Simulation summary

We ran SevenNet-0 (machine-learned potential) on FePtNi₁₀ [C2/m] (under uniaxial strain of -2.4% in the [010] direction, other dimensions fixed) and found that its lowest optical phonon at the zone centre (negative if imaginary) is 90.97 cm⁻¹.